First-principles data

Compound, Symmetry, Functional, Result
Mn3Cr3O8, C2/m, r2SCAN+U shifted to the HSE06 gap, n∞ 2.14; high-frequency dielectric constant 4.56; RI at 589 nm 2.22; zero-frequency electronic birefringence Δn(0) 0.100; Δn(589 nm) 0.139; optical absorption edge at 1 μm⁻¹ (direct transitions only) 2.91 eV
LiGeCl3, R3m, r2SCAN+rVV10 shifted to the HSE06 gap, n∞ 1.81; high-frequency dielectric constant 3.28; RI at 589 nm 1.85; zero-frequency electronic birefringence Δn(0) 0.031; Δn(589 nm) 0.038; Abbe no. 28
RaIrCl6, C2/c, r2SCAN+rVV10 shifted to the HSE06 gap, n∞ 2.22; high-frequency dielectric constant 4.92; RI at 589 nm 2.18; zero-frequency electronic birefringence Δn(0) 0.463; Δn(589 nm) 0.471; optical absorption edge at 1 μm⁻¹ (direct transitions only) 1.34 eV
Ni2Pd3O8, C2/m, r2SCAN+U shifted to the HSE06 gap, n∞ 2.79; high-frequency dielectric constant 7.80; RI at 589 nm 3.10; zero-frequency electronic birefringence Δn(0) 0.185; Δn(589 nm) 0.237; optical absorption edge at 1 μm⁻¹ (direct transitions only) 2.54 eV